- Mo (space group Im-3m), Y on Mo's site: optB86b-vdW on r2SCAN geometries (remark: not checked against measurements) solution energy (against bulk Y) 1.30 eV
- Ti3SiC2 (titanium silicon carbide) (space group P6_3/mmc, No. 194), Li in an interstitial position (Li_i): DFT (r2SCAN) (remark: not checked against measurements) solution energy (against bulk Li) 1.27 eV
- RuSi (ruthenium monosilicide) (space group Pm-3m, No. 221), Mn substitutional on Si (MnSi), chemical-potential range limited by precipitation of the pure elements or by vacancies forming spontaneously, without other compounds as competing phases: optB86b-vdW on r2SCAN geometries (remark: not checked against measurements; may not be converged with the cell's size) solution energy (Ru-rich, Mn from bulk Mn) -0.06 eV, solution energy (Si-rich, Mn from bulk Mn) 0.55 eV
- W (space group Pm-3n), interstitial I, most stable site, I next to 9 W, host W displaced off the lattice sites, I taken from HI with release of H2: DFT (r2SCAN) (remark: not checked against measurements; the small cell strains the interstitial, raising its energy) solution energy (without zero-point energy) 12.17 eV, solution energy (with zero-point energy) 12.20 eV
- single interstitial Au atom in a-La2O3, charge state q = +3, electron chemical potential at midgap, average over the cells' most stable sites: HSE06 on r2SCAN geometries (remark: not checked against measurements; a learned potential made the glass; the glass settled further in some cells) solution energy (against a free Au atom) 0.31 eV
- MoP (space group P-6m2), Sc on Mo's site, rich limits set by the pure elements or spontaneous vacancies, ignoring other compounds: DFT (r2SCAN) (remark: not checked against measurements) solution energy (Mo-rich, Sc from bulk Sc) -0.67 eV, solution energy (P-rich, Sc from bulk Sc) -2.08 eV
- MoN (molybdenum mononitride) (space group Pnma, No. 62), vanadium substitutional on Mo: DFT (r2SCAN) (remark: not checked against measurements; the perfect host can distort, which makes this less sure) solution energy (against bulk V and bulk Mo) -1.35 eV
- WSi2 (space group I4/mmm), Hf on W's site: DFT (r2SCAN) (remark: not checked against measurements; may not be converged with the cell's size) solution energy (against bulk Hf and bulk W) 0.52 eV
- single interstitial In atom in a-Zn2SiO4, charge state q = +1, electron chemical potential at midgap, average over the cells' most stable sites: DFT (r2SCAN) (remark: not checked against measurements; a learned potential made the glass) solution energy (against bulk In) -0.32 eV, solution energy (against a free In atom) -2.72 eV
- single Ga interstitial in silicon-rich amorphous SiN:H with 13% H content, charge state q = +3, electron chemical potential at midgap, average over the cells' most stable sites: r2SCAN+rVV10 on r2SCAN geometries (remark: not checked against measurements; the glass is a bond-switching model; charge or spin leaves the guest in some cells) solution energy (against bulk Ga) 4.96 eV, solution energy (against a free Ga atom) 1.93 eV
- Al3Ni2 (space group P-3m1, No. 164), Sn substitutional on Ni (SnNi): PBEsol on r2SCAN geometries (remark: not checked against measurements) solution energy (against bulk Sn and bulk Ni) 3.02 eV
- Nb2N (diniobium nitride) (space group P-31m, No. 162), K substitutional on Nb (KNb): optB86b-vdW on r2SCAN geometries (remark: not checked against measurements) solution energy (against bulk K and bulk Nb) 5.10 eV